[PBEsol] PtAg (P-6m2), +2.25% uniaxial deformation along [0001], cell otherwise fixed: mean NN distance = 2.757 Å, distance from platinum to the closest atom in its first coordination shell = 2.757 Å, longest Pt–neighbour distance in the first coordination sphere = 2.905 Å
[PBE] PtAg2NiSi4 (Pm), at the lattice parameters of PtPd2NiSi4: mean NN distance = 2.387 Å, average nearest-neighbor distance at the 10-coordinate Ag site = 2.694 Å
[PBE+D3(BJ)] Sn2PtSe6 (P-3m1), at the lattice parameters of Sn2PtS6: mean NN distance = 2.603 Å, average nearest-neighbor distance at the 3-coordinate Se site = 2.603 Å
[PBE] Cu4SnSiO8 (P2/m), +3% biaxial strain in the (001) plane, other dimensions held: mean NN distance = 1.913 Å, distance from tin to the closest atom in its first coordination shell = 2.072 Å, longest Sn–neighbour distance in the first coordination sphere = 2.196 Å
[PBE] Cs2FeCdGe6N6 (Fm-3m) (remark: doubtful): mean NN distance = 2.095 Å, mean first-shell distance at the Ge site = 1.657 Å
[PBE] B2 NiAl, +2% uniaxial deformation along [110], cell otherwise fixed: mean NN distance = 2.506 Å, distance from nickel to the closest atom in its first coordination shell = 2.506 Å, longest Ni–neighbour distance in the first coordination sphere = 2.540 Å
[PBE] SnSi3C2Ge2 (Pm), [001], [010] shear strain component = +1.5%: mean NN distance = 2.088 Å, distance from tin to the closest atom in its first coordination shell = 2.319 Å, longest Sn–neighbour distance in the first coordination sphere = 2.319 Å
[PBEsol] PbSi2C2Sn (P3m1), at the lattice parameters of TiSi2C2Sn: mean NN distance = 2.027 Å, average nearest-neighbor distance at the 10-coordinate Pb site = 3.068 Å